ordered Zr0.4Ti0.6N [C2/m], uniaxial [001] strain of +3%, laterally clamped; r2SCAN meta-GGA; average distance from each atom to its closest neighbor 2.156 Å; minimum first-shell distance around Ti 2.117 Å; maximum first-shell bond length around titanium 2.267 Å
nickel diarsenide (NiAs2) [Pnnm], keeping the CuAs2 lattice; DFT (PBE); average distance from each atom to its closest neighbor 2.459 Å; average nearest-neighbor distance at the 6-coordinate Ni site 2.478 Å
NbWS2Te2, 2D form, strained -1% along both in-plane axes; r2SCAN meta-GGA; average distance from each atom to its closest neighbor 2.523 Å; vertical height h between the lowest and highest atoms 3.391 Å; minimum first-shell distance around Nb 2.433 Å; maximum first-shell bond length around niobium 2.793 Å
MgZn3O4 [P3m1], +2.4% biaxial strain in the (0001) plane, other dimensions held; DFT (PBE); average distance from each atom to its closest neighbor 2.032 Å; minimum first-shell distance around Mg 2.023 Å; maximum first-shell bond length around magnesium 2.028 Å
C3Si [P3m1], +1.2% shear, axes [0001] and [1-100]; DFT (PBEsol); average distance from each atom to its closest neighbor 1.643 Å; minimum first-shell distance around Si 1.782 Å; maximum first-shell bond length around silicon 1.903 Å
MgZn4O5 [R3m], +3% biaxial strain in the (0001) plane, other dimensions held; DFT (PBE); average distance from each atom to its closest neighbor 2.029 Å; minimum first-shell distance around Mg 2.022 Å; maximum first-shell bond length around magnesium 2.035 Å
V7Fe6 [R-3m], keeping the Ta7Fe6 lattice; DFT (PBEsol) (remark: doubtful); average distance from each atom to its closest neighbor 2.532 Å; d_avg (V site to first-shell neighbours) 2.832 Å
NaBiSe2 [R-3m], keeping the AgBiSe2 lattice; DFT (PBE); average distance from each atom to its closest neighbor 2.933 Å; average nearest-neighbor distance at the 6-coordinate Na site 2.931 Å
ordered W0.5Mo0.5S2, 2D form; DFT (PBE); average distance from each atom to its closest neighbor 2.414 Å; vertical height h between the lowest and highest atoms 3.135 Å; a-axis lattice constant 3.185 Å; b 5.518 Å; average nearest-neighbor distance at the 3-coordinate S site 2.417 Å
TiSn2GeO8 [Cmm2], keeping the HfSn2GeO8 lattice; r2SCAN meta-GGA; average distance from each atom to its closest neighbor 1.973 Å; average nearest-neighbor distance at the 6-coordinate Ti site 1.999 Å
Li3CuO3 [P42/mnm], under biaxial strain of +3% in the (001) plane, other dimensions fixed; DFT (PBE); average distance from each atom to its closest neighbor 1.913 Å; minimum first-shell distance around Cu 1.861 Å; maximum first-shell bond length around copper 1.911 Å
tin carbide (SnC) [P63/mmc], keeping the TiC lattice; DFT (PBEsol); average distance from each atom to its closest neighbor 2.068 Å; average nearest-neighbor distance at the 5-coordinate Sn site 2.091 Å
LiAsCr4O8 [I-4m2], under biaxial strain of +1% in the (001) plane, other dimensions fixed; DFT (PBEsol); average distance from each atom to its closest neighbor 1.986 Å; minimum first-shell distance around Li 2.010 Å; maximum first-shell bond length around lithium 2.010 Å
Cu6Zn [R-3m], +3% biaxial strain in the (0001) plane, other dimensions held; DFT (PBEsol); average distance from each atom to its closest neighbor 2.551 Å; minimum first-shell distance around Zn 2.615 Å; maximum first-shell bond length around zinc 2.629 Å
titanium orthosilicate (TiSiO4) [I-4], keeping the SnSiO4 lattice; DFT (PBE); average distance from each atom to its closest neighbor 1.662 Å; average nearest-neighbor distance at the 4-coordinate Ti site 1.810 Å
In2AlBi3 [P3m1], on the lattice of In2AlSb3; r2SCAN meta-GGA; average distance from each atom to its closest neighbor 2.755 Å; average nearest-neighbor distance at the 4-coordinate Bi site 2.786 Å